r2SCAN+rVV10 predicts that O_S point defect in suspended monolayer 1T-ZrS2 has a thermodynamically stable charge state with the Fermi level at mid-gap of 0.00 e. r2SCAN+rVV10 predicts that Ag on Se's site in free-standing monolayer 2H-WSe2 has a thermodynamically stable charge state with the Fermi level at mid-gap of 0.00 e. DFT-HSE06 predicts that substitutional defect Ti_Se in an unsupported 2H-MoSe2 sheet one monolayer thick (remark: a charge is only barely stable) has a thermodynamically stable charge state with the Fermi level at mid-gap of 0.00 e, a most positive thermodynamically stable charge of 1 e and a lowest accessible stable charge state q of -1 e. rev-vdW-DF2 gives Sn_Ge in free-standing puckered monolayer GeSe a thermodynamically stable charge state with the Fermi level at mid-gap of 0.00 e. rev-vdW-DF2 gives a vacancy on the Se site of free-standing puckered single-layer SnSe a thermodynamically stable charge state with the Fermi level at mid-gap of 0.00 e. r2SCAN+rVV10 gives Sn on Mo's site in free-standing monolayer 2H-MoS2 a thermodynamically stable charge state with the Fermi level at mid-gap of 0.00 e. DFT-HSE06 gives Br on N's site in free-standing monolayer h-BN (remark: a further charge may be stable) a thermodynamically stable charge state with the Fermi level at mid-gap of 0.00 e, a most positive thermodynamically stable charge of 1 e and a lowest accessible stable charge state q of -1 e. r2SCAN+rVV10 predicts that Ti_S point defect in suspended monolayer 1T-SnS2 (remark: a further charge may be stable) has a thermodynamically stable charge state with the Fermi level at mid-gap of 1 e. rev-vdW-DF2 predicts that Au/arsenene (adatom on a free-standing β-phase monolayer) has a thermodynamically stable charge state with the Fermi level at mid-gap of 0.00 e. dielectric-dependent range-separated hybrid r2SCAN gives C_Se point defect in suspended monolayer 1T-HfSe2 (remark: a charge is only barely stable) a thermodynamically stable charge state with the Fermi level at mid-gap of -2 e, a most positive thermodynamically stable charge of 2 e and a lowest accessible stable charge state q of -2 e. dielectric-dependent range-separated hybrid r2SCAN gives an adatom of Os on free-standing monolayer 2H-MoTe2 a thermodynamically stable charge state with the Fermi level at mid-gap of 0.00 e, a most positive thermodynamically stable charge of 1 e and a lowest accessible stable charge state q of -1 e. rev-vdW-DF2 predicts that O2 on Se's site in free-standing monolayer PdSe2 (pentagonal) has a thermodynamically stable charge state with the Fermi level at mid-gap of 0.00 e. rev-vdW-DF2 gives vanadium on W's site in free-standing monolayer 2H-WS2 a thermodynamically stable charge state with the Fermi level at mid-gap of -1 e. r2SCAN+rVV10 predicts that a single O atom adsorbed on suspended single-layer black phosphorus has a thermodynamically stable charge state with the Fermi level at mid-gap of 0.00 e. DFT-HSE06 predicts that an adatom of H on free-standing monolayer GaS has a thermodynamically stable charge state with the Fermi level at mid-gap of 1 e, a most positive thermodynamically stable charge of 1 e and a lowest accessible stable charge state q of -1 e. r2SCAN+rVV10 gives an adatom of H on free-standing monolayer GaSe a thermodynamically stable charge state with the Fermi level at mid-gap of 1 e. r2SCAN+rVV10 predicts that O_S point defect in suspended monolayer 1T-PtS2 has a thermodynamically stable charge state with the Fermi level at mid-gap of 0.00 e. DFT-HSE06 predicts that palladium ad-atom on a free-standing InSe sheet one layer thick has a thermodynamically stable charge state with the Fermi level at mid-gap of 0.00 e and an only stable charge state q of 0.00 e. dielectric-dependent range-separated hybrid r2SCAN gives an adatom of Se on free-standing monolayer 1T-SnSe2 a thermodynamically stable charge state with the Fermi level at mid-gap of 0.00 e, a most positive thermodynamically stable charge of 2 e and a lowest accessible stable charge state q of 0.00 e. rev-vdW-DF2 predicts that a vacancy of S beside a vacancy of S in free-standing monolayer PdS2 (pentagonal) has a thermodynamically stable charge state with the Fermi level at mid-gap of 0.00 e. DFT-HSE06 gives an adatom of O on free-standing monolayer 2H-WTe2 a thermodynamically stable charge state with the Fermi level at mid-gap of 0.00 e and an only stable charge state q of 0.00 e. dielectric-dependent range-separated hybrid r2SCAN gives the vanadium-on-zirconium defect in a suspended monolayer of 1T-ZrSe2 (remark: a charge is only barely stable) a thermodynamically stable charge state with the Fermi level at mid-gap of -1 e, a most positive thermodynamically stable charge of 2 e and a lowest accessible stable charge state q of -2 e. dielectric-dependent range-separated hybrid r2SCAN gives S on Se's site in free-standing monolayer 1T-PtSe2 a thermodynamically stable charge state with the Fermi level at mid-gap of 0.00 e and an only stable charge state q of 0.00 e.